Simulation summary

1. B12Ba2LiNaSe2 in C2/m: HSE06 calculated VBM–CBM gap 0.95 eV
2. La4O9Y2 in C2/m: DD-RSH-CAM calculated DD-RSH-CAM band gap 6.18 eV
3. CdSe5Sn4 in P3m1: r2SCAN+rVV10 B0 43 GPa
4. As2Se3 (arsenic selenide) in Pna21, Se vacancy (VSe): the study of a defect in HSE06 (with r2SCAN+rVV10's lattice and size correction) HSE06 defect acceptor level above the VBM 2.00 eV, depth of the deepest anion vacancy level from the nearest band edge (HSE06) 0.28 eV
5. As2O5Ti in C2: HSE06 cell volume per atom 21.6 Å³ per atom
6. GeMg2O6Pd in R3: r2SCAN+rVV10 shear modulus G 97 GPa, Young's modulus 247 GPa
7. Co8Rh in I4/mmm: r2SCAN net magnetization 1.77 μ_B/atom
8. BOTi3 in Pmn21: PBEsol shear modulus G 128 GPa, Young's modulus 314 GPa
9. BaTaN2 in P4/nmm: r2SCAN density 8.34 g/cm^3, cohesive energy of the solid 6.07 eV/atom, density of states at the Fermi energy 0.448 per eV per atom
10. W3MoSe8 in P-6m2: HSE06 with spin-orbit coupling difference between the direct and fundamental band gaps (HSE06+SOC) 0.03 eV, Eg(HSE06) − Eg(HSE06+SOC) 0.09 eV
11. LaTiTaO6 in P312: r2SCAN net magnetization 0.00 μ_B/atom
12. CMn2 in I41/amd: r2SCAN density 5.83 g/cm^3, ΔE vs. competing phases 74 meV per atom, cohesive energy of the solid 4.69 eV/atom, density of states at the Fermi energy 0.16 per eV per atom